Computed values

* BaMnS2O8 in R-3, neutral Mn interstitial, 36-atom cell: r²SCAN (remark: doubtful: two programs disagree under PBEsol) net magnetic moment of the simulation cell (spin only) 20 Bohr magnetons
* RuFeIr4 in Pmmm: HSE06 (remark: doubtful: it includes the strain energy of another functional's geometry) heat of formation 0.0 eV per atom
* AuNiSb in F-43m, (110) surface, 6.4 Å film: HSE06 calculated E_gap 0.0 eV
* Sr2ZrSnO6 in P21/c: HSE06 heat of formation -2.9 eV per atom
* SrGeSe3(001) surface in C2/m, 18.8 Å thick layer: MS-B86bl VBM depth below vacuum 4.9 eV
* Ti2IrCo2PtAl2 in P-4m2, neutral antisite titanium on the aluminum sublattice (Ti_Al), cell size N_atoms = 32: r²SCAN density of electronic states g(E) within roughly 0.4 eV on either side of the Fermi level 0.316 states/eV per atom, near-EF spin polarization 81.49 %, net magnetic moment of the simulation cell (spin only) 13 Bohr magnetons, largest atomic spin magnetic moment 1.595 Bohr magnetons
* La6As3TeSe2 in P-1: LDA density of electronic states g(E) within roughly 0.4 eV on either side of the Fermi level 0.370 states/eV per atom
* K4InBr5 in I4/m, (001) surface, 13.1 Å film: r2SCAN+D4 VBM depth below vacuum 5.1 eV
* Ga2GeBi(110) surface in I-42d, 10.6 Å thick layer: HSE06 work function Φ 4.5 eV
* Ag6InSb in P-6m2, Cd substituting for Ag (site 1 of 2), 1 in 18: SOGGA density of electronic states g(E) within roughly 0.4 eV on either side of the Fermi level 0.292 states/eV per atom
* CoNi7Si2Ge2 in Pm, Al substituting for Ni (next to 1 Co, 1 Ge, 7 Ni and 4 Si), 1 in 14: HSE06 density of electronic states g(E) within roughly 0.4 eV on either side of the Fermi level 0.285 states/eV per atom
* PdZn5, (010) film, about 12 Å thick: OFR2 work function Φ 4.4 eV